Computed values

Crystal & Space group & Functional & Remark & Result \\
\hline
GaLa2Sn & Amm2 & r2SCAN & - & ΔEf -0.82 eV atom⁻¹ \\
Cu2Eu2GeSi & P-6m2 & HISS & doubtful: it relaxed to a cell whose proportions differ from the given one's by over 8% & computed bandgap 0.00 eV \\
MgNY2 & P63/mmc & PBEsol & - & B0 64 GPa \\
TiCr5 & C2/m & MACE-MPA-0 (machine-learned potential) & - & min. optical phonon freq. at Γ (imag. as negative) 165.8 cm⁻¹ \\
BaHfAs2O8 & C2/m & r2SCAN & doubtful & me* 0.50 mₑ \\
GaHfNbTi & P4mm & r2SCAN & - & ΔEf -0.28 eV atom⁻¹ \\
AgCl6CsFrGa & F-43m & PET-MAD-S 1.6 (machine-learned potential) & - & Hill-averaged shear modulus GH 16.17 GPa; VRH-averaged elastic modulus E 41.57 GPa; elastic constant C11 52.17 GPa; elastic constant C12 22.39 GPa; elastic constant C44 17.08 GPa; Hill-averaged Poisson ratio 0.286 \\
Hf2Pt2Sr & I4/mmm & PET-OMat-S (machine-learned potential) & - & elastic constant C44 36.94 GPa; Hill-averaged Poisson ratio 0.318; polycrystalline longitudinal sound velocity 3.591 km s⁻¹; transverse sound velocity vt of the polycrystalline aggregate 1.855 km s⁻¹; elastic Debye temperature θD 215.0 K \\